DFT results

compound, space group, functional, vibrational contribution to the free energy at 50 K [meV/atom], vibrational contribution to the free energy at 100 K [meV/atom], vibrational contribution to the free energy at 200 K [meV/atom], vibrational contribution to the free energy at 298 K [meV/atom], vibrational contribution to the free energy at 600 K [meV/atom], vibrational contribution to the free energy at 1000 K [meV/atom]
K2LiTiAs2, Ibam, r2SCAN+rVV10, 31, 27, 8, -22, -157, -396
Pb4Zr3TiO12, P1, r²SCAN, 52, 48, 33, 9, -102, -307
melilite Sr2CoGe2O7, -, r2SCAN+U, 63, 61, 49, 29, -69, -254
La2PtO4, Cmce, r²SCAN, 51, 49, 35, 14, -92, -290
BaB4S7, Pmn2_1, r²SCAN, 70, 68, 60, 44, -41, -207
SrP2S6, C2/c, r2SCAN+rVV10, 47, 43, 27, 1, -116, -330
L21 Ru2VGa, -, r²SCAN, 38, 36, 22, -2, -117, -329
AgBS2, I-42d, r²SCAN, 56, 52, 38, 15, -92, -291
C8H4O4Sn, C2, r2SCAN+rVV10, 173, 171, 164, 153, 96, -20
Ag2CuTaS4, Pmn2_1, r²SCAN, 32, 25, 1, -33, -180, -433
KRhF6, R-3, r²SCAN, 50, 46, 29, 4, -113, -326
sanbornite (BaSi2O5), -, r²SCAN, 87, 85, 75, 58, -25, -187
pyrochlore Sm2Tc2O7, -, r²SCAN, 63, 61, 52, 34, -55, -230
ZnGeF4, C2/c, r2SCAN+rVV10, 42, 39, 24, -1, -118, -332
La2O2Se, P-3m1, r²SCAN, 40, 37, 21, -5, -125, -342
K3Lu(PO4)2, P21/m, r²SCAN, 75, 73, 61, 41, -52, -229
Ba2CuTeO6, P-1, r²SCAN, 56, 53, 40, 19, -85, -279
BiIn2RuO8, Cmmm, r²SCAN, 63, 62, 52, 34, -55, -230
RbBiO2, C2/c, r²SCAN, 40, 35, 14, -16, -149, -384
CoAl3O6, R3, r2SCAN+U, 92, 92, 89, 81, 26, -100
Gd2OSeF2, P6_3/m, r²SCAN, 42, 40, 25, 1, -114, -325
La7Rh3, P6_3mc, r²SCAN, 12, 2, -35, -83, -276, -593
SrPd4O8, R-3m, r²SCAN, 66, 65, 56, 40, -45, -213
PtSnSe4, C2/m, r2SCAN+rVV10, 28, 24, 4, -28, -167, -412